Computed values

| compound | case | method | remark | result |
|---|---|---|---|---|
| halite-structure MgO with 1 Al on the Mg sublattice and 1 N on the O sublattice, 16 formula units per cell | lowest-energy configuration located, stress-free, space-group symmetry I4mm, apc ≤ bpc ≤ cpc, clamped single domain at 0 K | DFT-LDA | not checked against measurements; r2SCAN+rVV10 misses the rise in permittivity seen in real (Be,Mg)O films | dielectric constant along c between fields of ±1 MV/cm 10.7; change in c-axis polarization from 0 to 1 MV/cm 0.86 μC/cm2; energy storage density at 1 MV/cm along c 0.43 J/cm³ |
| Ru(chd)(CO)3* → Ru(cyclo[CH2CHCHCHCHCH])(CO)3* + H* on Ru(10-15) with 5.9 CO nm⁻² preadsorbed | 1.69 nm² cell, chd: 1,3-cyclohexadiene | harmonic transition-state theory on optB88-vdW//rev-vdW-DF2 | the same calculation in rev-vdW-DF2 missed its lab check on clean surfaces' barriers; the barrier may be far too high, as the path may not begin at the reactant's lowest pose; any barrier to entering the layer is left out | log10(sr) at 300 °C, with sr the reactive sticking coefficient without blocking by the layer 0.0 |
| F penetration into stepped Ir(211) | initial state: most stable surface site, final state: most stable subsurface site down to 2.15 Å, moving atom: the most weakly adsorbed of 4 F per cell (5.5 nm⁻²), others remain adsorbed | rev-vdW-DF2 + harmonic transition-state theory | not checked against measurements; the saddle leads to a state with a displaced host atom | log₁₀[k(200 °C)/s⁻¹] -39.9; log₁₀[k(300 °C)/s⁻¹] -30.8; log₁₀[k(400 °C)/s⁻¹] -24.4 |
| intermediate in the aqueous cleavage of the Si-N bond of Si(OSiH3)3-NHSiH3 (a cluster model of silicon oxynitride) by OH⁻ with N(CH3)4⁺ | 3 further explicit waters, etchant at 1 mol/L, its parts already together, associative path; at this point: adduct | B3LYP-D4/C-PCM | - | interatomic distance r(Si-N) for the bond to the departing group 1.750 Å |